DFT results

At the HSE06 hybrid DFT level, the (11-20) IrRh2Ni2Al5 surface (R3m) (8.3 Å thick film) shows a vacuum work function of 5.01 eV.